DFT-PBEsol run on ScAlNb2O8 (P2) finished: low-frequency dielectric constant = 26.0
DFT-PBEsol run on Al2Sr3As4 (C2/c, monoclinic), (100) plane strained biaxially by +0.75% (remark: doubtful) finished: low-frequency dielectric constant = 18.0
DFT (r2SCAN) run on Zn3MgS4 (P-4m2, tetragonal) finished: low-frequency dielectric constant = 8.0
DFT (r2SCAN) run on BiAg2KCl6 (R-3, rhombohedral) finished: low-frequency dielectric constant = 9.2